{"compound": "V2O5 (divanadium pentoxide)", "space_group": "Cc, no. 9", "method": "r²SCAN", "electron Frohlich coupling": 2.61, "electron polaron binding [meV]": 227, "electron polaron mass [m_e]": 2.7, "hole Frohlich coupling": 3.29, "hole polaron binding [meV]": 292, "hole polaron mass [m_e]": 5.4}
{"compound": "Na2Pd(SeO4)2", "space_group": "P-1, no. 2", "method": "r²SCAN", "electron Frohlich coupling": 7.75, "mean longitudinal polar phonon [meV]": 48}
{"compound": "BeCdGe2P4", "space_group": "I-4, no. 82", "method": "r²SCAN", "electron Frohlich coupling": 0.129, "electron polaron binding [meV]": 5.9, "electron polaron mass [m_e]": 0.28, "hole Frohlich coupling": 0.149, "hole polaron binding [meV]": 6.9, "hole polaron mass [m_e]": 0.35}
{"compound": "Au3AsS3", "space_group": "R3c, no. 161", "method": "r²SCAN", "electron Frohlich coupling": 0.141, "electron polaron binding [meV]": 3.6, "electron polaron mass [m_e]": 0.39, "hole Frohlich coupling": 0.239, "hole polaron binding [meV]": 6.1, "hole polaron mass [m_e]": 1.2}